Calculated properties

## antipolar orthorhombic (Pbca) Hf0.5Zr0.5O2, clamped to the polar phase's (011) plane at -1% biaxial strain, in its own lowest orientation, one quasi-random Hf16Zr16O64 cell
GGA-PBEsol results
remark: not checked against measurements
energy relative to the polar Pca21 film: -16.0 meV per formula unit

## amorphous indium gallium zinc oxide with an atomic ratio of In:Ga:Zn = 1:1:2, In atom (bonded to 6 O; 3.72 Å from the defect) at an O vacancy holding two H (charge 0; as two H on metals; the missing O was bonded to 1 In, 1 Ga and 2 Zn; nearest metals In at 2.1 Å, Zn at 2.1 Å, Zn at 2.1 Å, Ga at 2.5 Å and Zn at 3.4 Å)
LAK on r2SCAN geometries results
remark: such values missed their lab check, which had only other elements; a learned potential made the glass
quadrupole coupling C_Q of ¹¹⁵In: 151 MHz

## reaction Rh(CH2CHCH2)(CO)2* → Rh(CH2CHCH)(CO)2* + H* on Al/Rh-terminated RhAl(110) precovered with 7.9 H per nm², slab area 1.01 × 10⁻¹⁴ cm² per cell
harmonic transition-state theory on RPBE//rev-vdW-DF2 results
remark: may be too fast, as any rise to the separated fragments isn't counted
log10 of the forward rate constant in s⁻¹ (200 °C): -6.5
log10 of the forward rate constant in s⁻¹ (300 °C): -3.0
log10 of the forward rate constant in s⁻¹ (400 °C): -0.6
log10 of the reaction probability per collision from the gas (300 °C, if the layer doesn't block it): -16.8

## Rh(211) step surface with an atomic H adlayer, 9.9 × 10¹⁴ H atoms/cm²
BEEF-vdW on rescaled rev-vdW-DF2 geometries results
remark: the same calculation in rev-vdW-DF2 missed its lab check on pure metals
mean adsorption energy per H atom (H taken from gaseous ½ H2, negative if exothermic): -0.30 eV